Compound	Case	Functional	Remark	Initial-state contribution to the In 1s binding energy shift from the average over In atoms in the defect-free film [eV]	ΔEB(In 1s, initial state) with respect to the same site in the defect-free cell [eV]
a-InGaZnO (In:Ga:Zn = 10:1:1)	In atom (bonded to 5 O; 3.24 Å from the defect) at interstitial H (charge +1; as a hydroxyl; nearest metals In at 2.7 Å, In at 2.7 Å, In at 2.7 Å, In at 3.2 Å and In at 3.2 Å)	r²SCAN	not checked against measurements; a learned potential made the glass; the structure isn't a minimum in HSE06; without the cell's charged background, about 0.2 eV higher per unit of positive charge; with the core hole its sign may differ	-0.04	0.13